Calculated properties

[r²SCAN with a full core hole] amorphous In-Ga-Zn oxide (In:Ga:Zn = 3:2:1), O atom (neighbours Zn at 1.92 Å (which has 5 O), In at 2.14 Å (5 O), In at 2.28 Å (6 O), In at 2.44 Å (5 O)), defect-free, quenched sample 4, 1 eV broadening, energy scale calibrated to ZnO's measured peak (remark: such values missed their lab check; a learned potential made the glass): rising-edge energy at 0.25 Mb in the O K-edge absorption spectrum = 531.68 eV, centroid energy of the O K-edge absorption spectrum between 528 and 548 eV = 538.22 eV, O K-edge XAS peak position (1st of 4 peaks) = 534.2 eV, energy of the 2nd of 4 maxima in the oxygen K-edge X-ray absorption spectrum = 536.5 eV, oxygen K-edge NEXAFS peak position (3rd peak out of 4) = 540.6 eV, oxygen K-edge absorption peak energy (4th of 4 peaks) = 544.7 eV
[r²SCAN ΔSCF on r²SCAN+rVV10 geometries] hydroxylated α-Al2O3(0001), with 5.1 terminal OH and 5.1 bridging OH per nm², N atom (in C2H8N, which has no bond to the surface; bonded to 2 H and 2 C; donating 2 H bonds to O) of reacted HNMe2 (turned into C2H8N (with H from the slab, with no bond to the surface)), coverage 0.73 per nm² (remark: other products may be lower): N 1s BE (vs. E_vac of the adsorbate-free surface, one-point calibration to experiment) = 407.49 eV
[CCSD(T)//ωB97X-D3(BJ)] Pt(CH2CHCH2)2 + N2O → PtO(CH2CHCH2)2 + N2 (O transfer, gas phase) (remark: the same calculation in ωB97M-V missed its lab check on transition metals' reaction enthalpies; a species has a lower, rearranged form): H(products) − H(reactants) at 298 K = -35.0 kJ/mol
[r2SCAN meta-GGA] near-interface Ge vacancy in HfO2/Ge(001), 0.5 Å into the Ge from interface 1, the upper (001) face of Ge against HfO2, at a site bonded to 2 Ge + 2 O (remark: one site in one model; one charge is only metastable; includes a wider rearrangement of the stack; not converged with the cell's size; the same calculation in HSE06 missed its lab check): -1/-2 CTL with respect to the VBM of Ge = 1.11 eV, -1/-4 CTL with respect to the VBM of Ge = 0.83 eV, -2/-3 CTL with respect to the VBM of Ge = 0.57 eV, -3/-4 CTL with respect to the VBM of Ge = 0.81 eV